Simulation summary

## polar orthorhombic (Pca21) HfO2 with Sr on 3.12% of the cation sites and W on 3.12% of the cation sites, stress-free, one quasi-random Hf30SrWO64 cell
LDA results
remark: not checked against measurements
a-axis lattice constant: 5.193 Å
unit-cell edge b: 4.992 Å
lattice parameter c: 5.014 Å

## sphalerite-structure AlN:(Sr,Si) with 12.5 at.% Sr and 12.5 at.% Si relative to all cations, unstressed, disorder represented by a single Al₃₆Sr₆Si₆N₄₈ quasirandom cell
LDA results
remark: not checked against measurements
a-axis lattice constant: 4.447 Å